First-principles data

Calculations on trigonal Cs3F2Br (P-3m1, No. 164) with GGA-PBEsol yield a static dielectric constant ε0 of 9.0. Calculations on rhombohedral Ga2Al3P3As2 (R3m, No. 160) (under biaxial strain of -0.5% in the (0001) plane) with r²SCAN yield a static dielectric constant ε0 of 10.6. Calculations on rhombohedral NaLaLiInCl6 (R3, No. 146) with r²SCAN yield a static dielectric constant ε0 of 14.4. With GGA-PBEsol, we obtain for triclinic Ba4As5P7 (P1, No. 1) (remark: doubtful) a static dielectric constant ε0 of 19.4. With r2SCAN+D4, we obtain for MgCdTe2 (Pmc21) a static dielectric constant ε0 of 8.6. Calculations on monoclinic Sr2Hf3O8 (C2/m, No. 12) (external pressure of 1.5 GPa) with GGA-PBEsol yield a static dielectric constant ε0 of 14.6. With GGA-PBEsol, we obtain for Rb2KTlCl4 (P2/m) a static dielectric constant ε0 of 8.1. With r2SCAN+D3(BJ), we obtain for BaZrSi2O7 (C2) a static dielectric constant ε0 of 13.6.